Simulation summary

formula  space group  case  method  remark  result
L12 Ru3Nb  #221  -  WC  -  density of electronic states g(E) within roughly 0.4 eV on either side of the Fermi level 1.116 states/eV per atom
Al2AgPdLa  #67  Pb at the Al position (5-fold site), substitution level 1/12  PBEsol  -  density of electronic states g(E) within roughly 0.4 eV on either side of the Fermi level 0.642 states/eV per atom
Ta2Te3  -  neutral Ta monovacancy (11-fold site) in a sheet, supercell size: 30 atoms  HSE06  doubtful  electron work function 4.79 eV
Mg2SeTe  R3m  S substituting for Se, 1 in 16  PBEsol  -  substitution energy -0.27 eV